Calculated properties

V3Ru2Ir intermetallic [C2/m] by PET-OMat-S (machine-learned potential) => energy of formation -0.28 eV/atom
Cs2SrMnI5Br [I4mm] by DFT (LDA) (remark: doubtful: it includes the strain energy of another functional's geometry) => energy of formation -1.49 eV/atom
zirconium titanium carbide Zr2TiC3 [I4/mmm] by r2SCAN+rVV10 => energy of formation -0.99 eV/atom
Ga4P3As [R-3m] by DFT-PBEsol => energy of formation -0.07 eV/atom